First-principles data

bilayer of boron phosphide on WSSe (S-W-Se from the bottom) in AbA Cb stacking, stacking order: bottom → top, anions: uppercase, in-plane lattices: strained to match by LDA (remark: not checked against measurements) → total energy relative to AbA Ba stacking -25.89 meV per unit cell, interlayer spacing d (between the facing atomic planes) 3.291 Å, electrostatic potential of the top vacuum region relative to the bottom one 838.2 mV, interlayer shear mode (SM) frequency for rigid layers 29.2 cm^-1, layer-breathing phonon frequency with the layers treated as rigid 55.1 cm^-1